Calculated properties

Formula; Space group; Method; Compression modulus [GPa]
HfPt2S6; R-3; rVV10; 41